1. ordered Sn0.25Ge0.5Si0.25O2 in Cmmm: LDA electron band mass 0.28 m0
2. AlGaZnSe3Te in P1: WC electron band mass 0.15 m0
3. NbOClBr2 in C2: rVV10 electron band mass 3.99 m0
4. Bi2Na2O2SSe in P4mm: BEEF-vdW electron band mass 0.27 m0
5. PbNb2O6 (lead metaniobate) in C2/m: r2SCAN electron band mass 1.01 m0
6. Pb3Ca2BaS6 in C2/m: r2SCAN electron band mass 0.33 m0
7. MoNa2O2S2 in C2/c: PBEsol (remark: doubtful: it relaxed to a cell whose proportions differ from the given one's by over 8%) electron band mass 1.06 m0
8. GaLaCO in R-3m: r2SCAN electron band mass 0.53 m0
9. K2AgSbO4 in I-4: r2SCAN electron band mass 0.42 m0
10. Ag2BeGeS4 in I-4: WC electron band mass 0.19 m0
11. BaSe2O6 in R3: optB86b-vdW electron band mass 1.55 m0
12. CdCaBa2C4O12 in Pm: r2SCAN+D4 (remark: doubtful) electron band mass 1.00 m0
13. MgAl2SiO6 in R-3: HSE06 electron band mass 0.39 m0
14. BaCu2SiTe3Se in Cm: LDA electron band mass 0.14 m0
15. ordered In0.2Al0.8Sb in I-4: PBEsol (remark: doubtful) electron band mass 0.16 m0
16. PdTlKCl3Br in Pm: PBEsol electron band mass 0.87 m0